Computed values

r2SCAN+rVV10 run on ZrO2(-111) (monoclinic, clean surface), surface O atom (bonded to 2 Zr, and to Si of the adsorbate; 0.1 Å above the adsorbate-free surface's top heavy atom) beside reacted SiHCl3 (split into Cl2HSi (on O and Zr) and Cl (on Zr)), adsorbate coverage of 0.75 per nm² (remark: other products may be lower) finished: shortest O–Zr bond = 2.20 Å, distance from O to its farthest bonded Zr neighbor = 2.29 Å, O–Si(ads) bond length = 1.60 Å